* InGaZnO4 in the amorphous state, Zn atom (neighbours O at 1.93, 1.98 and 2.02 Å; H at 1.66 Å; nearest metal Ga at 2.89 Å; 1.66 Å from the defect) at interstitial H (charge -1; as H on metal; nearest metals Zn at 1.7 Å, Zn at 1.7 Å, Ga at 2.2 Å, In at 2.8 Å and In at 3.0 Å): r²SCAN ΔSCF (remark: not checked against measurements; a learned potential made the glass; usually not the lowest form at this charge; without the cell's charged background, about 0.2 eV higher per unit of positive charge) Zn 2p core-level shift (CLS) from the mean Zn binding energy in the pristine film 0.13 eV